DFT results

| compound | space group | case | expt. | functional | surface formation energy [J m⁻²] |
|---|---|---|---|---|---|
| Co | Fm-3m, no. 225 | (001)-oriented surface, 3.5 Å film | Co (Fm-3m): mean surface energy = 2.282 J/m² (high temperature, near melting point) | DFT-PBEsol | 2.9 |